First-principles data

We ran r2SCAN on Mg4InSn4 (I4/m) and found that its reflectance dip wavelength is 510 nm and its reflectance at the dip is 79 %.

When InNb2B (R-3m, no. 166) is calculated with r2SCAN, the reflectance dip wavelength is 520 nm and the reflectance at the dip is 49 %.

When RhRuY2 (Fm-3m, no. 225) is calculated with r2SCAN, the reflectance dip wavelength is 420 nm and the reflectance at the dip is 35 %.

We ran r2SCAN on Sn2Pd4Sr3As2 (P-3m1, no. 164) and found that its reflectance dip wavelength is 530 nm and its reflectance at the dip is 38 %.

We ran r2SCAN on ZnRh5Ti4 (P4/mmm, no. 123) and found that its reflectance dip wavelength is 620 nm and its reflectance at the dip is 44 %.

We ran r2SCAN on CuRh3La2P4 (P-4m2, no. 115) and found that its reflectance dip wavelength is 510 nm and its reflectance at the dip is 34 %.

When Cu2SF (Imma, no. 74) is calculated with r2SCAN, the reflectance dip wavelength is 420 nm and the reflectance at the dip is 8 %.

When PtMgSr (Pnma, no. 62) is calculated with r2SCAN, the reflectance dip wavelength is 420 nm and the reflectance at the dip is 42 %.

When Ni9Zr2Sb (P4/mmm, no. 123) is calculated with r2SCAN, the reflectance dip wavelength is 520 nm and the reflectance at the dip is 53 %.

When ZnMgBa3 (Cmcm, no. 63) is calculated with r2SCAN, the reflectance dip wavelength is 610 nm and the reflectance at the dip is 49 %.

We ran r2SCAN on Tl2Ni3S2 (R-3m, no. 166) and found that its reflectance dip wavelength is 540 nm and its reflectance at the dip is 42 %.

We ran r2SCAN on ScMg5 (Cmmm) and found that its reflectance dip wavelength is 450 nm and its reflectance at the dip is 67 %.

We ran r2SCAN on BiCu4Ba2Sb3 (P-4m2, no. 115) and found that its reflectance dip wavelength is 690 nm and its reflectance at the dip is 33 %.

When InRhSm (P-62m, no. 189) is calculated with r2SCAN, the reflectance dip wavelength is 650 nm and the reflectance at the dip is 47 %.

When AuLa4PTe2 (P2/m, no. 10) is calculated with r²SCAN+rVV10, the reflectance dip wavelength is 580 nm and the reflectance at the dip is 21 %.

When Zn2PdTa (P4/mmm, no. 123) is calculated with r2SCAN, the reflectance dip wavelength is 450 nm and the reflectance at the dip is 40 %.